- rock salt AlN with Cr on 50% of the cation sites, stress-free, one quasi-random Al24Cr24N48 cell: HSE06 on r2SCAN+rVV10 geometries (remark: the same calculation in r2SCAN+rVV10 missed its lab check; a structure wasn't relaxed in its final electronic state; an electronic state is unsure; a structure has almost no gap, so the k-mesh may be too coarse; sensitive to the k-mesh or electronic state) ΔE relative to wurtzite -344.5 meV per formula unit
- layered hexagonal (held flat) GaN with Gd on 41.7% of the cation sites, stress-free, one quasi-random Ga28Gd20N48 cell: DFT-r2SCAN (remark: not checked against measurements) ΔE relative to wurtzite 202.7 meV per formula unit
- Ca/V co-doped zinc-blende AlN (33.3% Ca and 16.7% V, as fractions of cation sites), stress-free, one quasi-random Al24Ca16V8N48 cell: DFT-r2SCAN (remark: not checked against measurements) ΔE relative to wurtzite 35.7 meV per formula unit
- rock salt GaN with In on 25% of the cation sites, stress-free, one quasi-random Ga36In12N48 cell: HSE06 on r2SCAN+rVV10 geometries (remark: the same calculation in r2SCAN+rVV10 missed its lab check) ΔE relative to wurtzite 854.9 meV per formula unit
- zinc blende AlN with Lu on 25% of the cation sites, stress-free, one quasi-random Al36Lu12N48 cell: r2SCAN+rVV10 (remark: not checked against measurements) ΔE relative to wurtzite 105.6 meV per formula unit
- zirconium-doped, cation-deficient Al₀.₇₅Sc₀.₂₅N, hexagonal BN-like polymorph with planarity enforced, 18.8% dopant and 6.25% compensating vacancies on cation sites, stress-free, one quasi-random Al24Sc12Zr9N48 cell: DFT-r2SCAN (remark: not checked against measurements) ΔE relative to wurtzite 41.8 meV per formula unit
- cubic zinc-blende GaN with 16.7% of the cations substituted by Er, stress-free, one quasi-random Ga40Er8N48 cell: DFT-r2SCAN (remark: not checked against measurements) ΔE relative to wurtzite 44.3 meV per formula unit
- layered hexagonal (held flat) Ga0.75Sc0.25N with compensating vacancies on 2.08% of the cation sites and compensating vacancies on 2.08% of the N sites, stress-free, one quasi-random Ga35Sc12N47 cell: r2SCAN+rVV10 (remark: not checked against measurements) ΔE relative to wurtzite 245.8 meV per formula unit